DFT results

DFT-PBEsol predicts that Mn substituting for Fe (site 1 of 2) in iron nickel boride Fe2NiB3 in Cmcm, no. 63 (12.5% Mn) has a density of states within about 0.4 eV of the Fermi energy of 0.601 states/eV per atom, a near-EF spin polarization of -27.71 %, a cell spin magnetic moment of 8.556 μB and a largest local magnetic moment (spin contribution) of 1.312 μB.

DFT-r2SCAN gives the iron nickel boride FeNiB in Fmmm, no. 69 a density of states within about 0.4 eV of the Fermi energy of 0.594 states/eV per atom, a near-EF spin polarization of -42.15 % and a largest local magnetic moment (spin contribution) of 2.372 μB.

DFT-PBE predicts that P substituting for C (site 1 of 3) in a sheet of PbSi3C3Sn (16.7% P) (remark: doubtful) has a density of states within about 0.4 eV of the Fermi energy of 0.111 states/eV per atom.

DFT-PBEsol predicts that a neutral N interstitial in HfTa4C5 in C2/m (30-atom cell) has a density of states within about 0.4 eV of the Fermi energy of 0.269 states/eV per atom.

GFN1-xTB (tight binding) gives the niobium tungsten molybdenum sulfide NbWMo2S8 in Pmm2, no. 25 a density of states within about 0.4 eV of the Fermi energy of 0.322 states/eV per atom.

DFT-r2SCAN gives As substituting for Ge (site 3 of 5) in SnGe in Imm2 (1 in 15) a density of states within about 0.4 eV of the Fermi energy of 0.129 states/eV per atom.

AM05 gives the neutral In vacancy in AuCu3-type ScIn3 in Pm-3m, no. 221 (32-atom cell) a density of states within about 0.4 eV of the Fermi energy of 0.431 states/eV per atom.

DFT (LDA) gives I substituting for S (next to 3 Ta) in TaMoS2Se2 in P3m1, no. 156 (1 in 8) a density of states within about 0.4 eV of the Fermi energy of 0.264 states/eV per atom.

DFT-PBEsol gives Hf2Ti3C5 in R-3m a density of states within about 0.4 eV of the Fermi energy of 0.170 states/eV per atom.

vdW-DF-cx predicts that Al substituting for Sn (next to 3 Ge and 1 Sn) in Sn3Ge2Si in P3m1 (1 in 12) has a density of states within about 0.4 eV of the Fermi energy of 0.140 states/eV per atom.

DFT (LDA) predicts that the rubidium bismuth oxide RbBiO3 in Pm-3m, no. 221 has a density of states within about 0.4 eV of the Fermi energy of 0.355 states/eV per atom, a Hill shear modulus of 73.86 GPa, a Hill-averaged Young's modulus of 175.9 GPa, an elastic stiffness constant C11 of 238.2 GPa, an elastic stiffness constant C12 of 22.97 GPa and an elastic stiffness constant C44 of 57.17 GPa.

DFT-PBEsol gives intermetallic VFe2Sn in Fm-3m, no. 225 (remark: not the ground state) a density of states within about 0.4 eV of the Fermi energy of 1.018 states/eV per atom, a near-EF spin polarization of 41.73 % and a largest local magnetic moment (spin contribution) of 0.582 μB.